DFT results

According to HSE06, an O atom (bonded to 1 Al at 1.76 Å, 1 Zn at 2.00 Å and 1 In at 2.11 Å; 2.4 Å from the defect's centre; 1.8 Å into the amorphous InGa3Zn2O8 from the interface) at N on O's site with added H (charge +4; spin moment 2 μB; 0.4 Å into the amorphous InGa3Zn2O8 from the interface) in a stack of a-Al2O3/a-InGa3Zn2O8 stack (remark: one small model of the interface; includes a wider rearrangement of the stack; an unsure alignment) has an IAO partial charge on O in the ground state of -0.99 e.